{"compound": "the gas-phase reaction SiH3(OEt) → SiH2(OEt) + H", "method": "PBE0-D3(BJ)", "Si-H bond distance to the departing ligand in the reactant complex [Å]": 1.489, "total Wiberg-Mayer bond order to the leaving ligand": 0.91, "relaxed force constant of the dissociating bond [N/m]": 276, "net charge on the dissociating ligand in the undissociated reactant from Bader analysis [e]": -0.68, "unrelaxed electronic dissociation energy [kJ mol⁻¹]": 385}
{"compound": "gas-phase reaction SiH3Br → SiH2Br + H", "method": "PBE0-D3(BJ)", "Si-H bond distance to the departing ligand in the reactant complex [Å]": 1.480, "total Wiberg-Mayer bond order to the leaving ligand": 0.94, "relaxed force constant of the dissociating bond [N/m]": 290, "net charge on the dissociating ligand in the undissociated reactant from Bader analysis [e]": -0.66, "unrelaxed electronic dissociation energy [kJ mol⁻¹]": 379}
{"compound": "gas-phase reaction SiHMe(OEt)2 → SiMe(OEt)2 + H", "method": "PBE0-D3(BJ)", "Si-H bond distance to the departing ligand in the reactant complex [Å]": 1.483, "total Wiberg-Mayer bond order to the leaving ligand": 0.88, "relaxed force constant of the dissociating bond [N/m]": 283, "net charge on the dissociating ligand in the undissociated reactant from Bader analysis [e]": -0.69, "unrelaxed electronic dissociation energy [kJ mol⁻¹]": 401}